Calculated properties

At the r2SCAN+rVV10 shifted to the HSE06 gap level, Tl4SnSe4 (thallium tin selenide) (P2_1/c, monoclinic) shows a n(589 nm) at 30° from the a axis of 3.72, a refractive index nb at 589 nm of 3.84 and a refractive index at 589 nm at 42° to the c axis of 3.92.

At the DFT (r2SCAN) level, TaIr4Al5 (P4/mmm) shows a Ta 5d PDOS at EF (states/eV/Ta atom) of 0.51, an Ir 5d PDOS at EF (states/eV/Ir atom) of 0.16 and an Al 3p PDOS at EF (states/eV/Al atom) of 0.067.

According to DFT (r2SCAN), Ba2Pd4In3Bi (P-4m2) has an avg. Bader vol. (Ba) of 27.0 Å^3, an avg. Bader vol. (Pd) of 25.1 Å^3, an avg. Bader vol. (In) of 23.0 Å^3 and an avg. Bader vol. (Bi) of 28.7 Å^3.

According to DFT (r2SCAN), Tl2Ni3Se4 (thallium nickel selenide) (Fmmm, orthorhombic) has a ΔHf of -0.38 eV/atom.

At the r2SCAN+rVV10 level, C10H14Cl4CoN4 (C2/c, monoclinic) shows an electron DOS mass mde of 10 m₀, an effective density of states at the conduction band edge at 300 K of 8.2e+20 cm^-3, an E(next same-spin CB) − E(lowest CB) of 0.00 eV, a ΔE from CBM to opposite-spin CBM of 0.30 eV, an effective hole mass for density of states calculations of 18 m₀ and a 300 K effective density of valence-band states NV of 1.9e+21 cm^-3.

At the hybrid DFT (HSE06) level, Ba4Cu3TiO9 (Pm-3n) shows a computed Eg (direct) of 2.94 eV.

According to r2SCAN+rVV10, Rb2HoYS4 (rubidium holmium yttrium sulfide) (P2/m, monoclinic) has an electron effective mass m* of 0.56 m₀.

At the DFT (r2SCAN) level, YRhSi3 (yttrium rhodium silicide) (I4mm, tetragonal) shows an unscreened Drude plasma energy of 4.42 eV, a lowest bare plasma energy over all polarisations of 4.08 eV, a lowest plasmon excitation energy of 17.54 eV, a LSPR quality factor −ε′/ε″ (λ = 633 nm) of 0.01, a solar absorptance at zero transmittance of 42 % and a visible light transmission (VLT) through a 10 nm film of 21 %.

At the DFT (r2SCAN) level, AlNaAs2O7 (P2_1/c, monoclinic) shows an elastic constant C44 of 65.9 GPa, an elastic constant C55 of 45.2 GPa, an elastic constant C66 of 49.7 GPa, an elastic constant C15 of 15.5 GPa, an elastic constant C25 of 16.7 GPa and an elastic constant C35 of 14.0 GPa.

At the DFT (r2SCAN) level, Sc2PdIn intermetallic (P4/mmm, tetragonal) shows an ε2 at 3 eV excluding the intraband (Drude) term of 9.3 and an ε2 at 5 eV excluding the intraband (Drude) term of 13.

At the r2SCAN+rVV10 level, La4RuCl5 (lanthanum ruthenium chloride) (C2/m, monoclinic) shows a colour parameter L* of 55, a CIELAB red-green coordinate a* of 6, a CIE b* of -9 and a CIELAB chroma C* of 10.

According to DFT (r2SCAN), CeNiRhAs2 (cerium nickel rhodium arsenide) (P4/nmm, tetragonal) has a minimum Ni–As interatomic distance of 2.44 Å, a minimum Rh–As interatomic distance of 2.44 Å and a minimum Ce–Ni interatomic distance of 3.17 Å.

According to DFT (r2SCAN), YRhAl intermetallic (Pnma, orthorhombic) has an avg. Bader vol. (Y) of 15.2 Å^3, an avg. Bader vol. (Rh) of 30.7 Å^3 and an avg. Bader vol. (Al) of 11.3 Å^3.

According to DFT (r2SCAN), WPd4Au intermetallic (Pmmm, orthorhombic) has a hyperbolic bandwidth of 0.00 eV and a mean interband ε″ (800–2500 nm) of 46.

According to DFT (r2SCAN), Sc2Pd4Al3 intermetallic (Cmce, orthorhombic) has a Sc 3d PDOS at EF (states/eV/Sc atom) of 0.95, a Pd 4d PDOS at EF (states/eV/Pd atom) of 0.17 and an Al 3p PDOS at EF (states/eV/Al atom) of 0.39.

According to r2SCAN+rVV10, Ca3BiTe4 (calcium bismuth telluride) (I4/mmm, tetragonal) has a shear modulus of elasticity of 21.4 GPa, a Young's modulus (Y) of 55.4 GPa, a Poisson coefficient of 0.29, a theoretical density of 5.33 g cm⁻³, a bulk modulus (K) of 44.5 GPa and a universal anisotropic index of 1.9.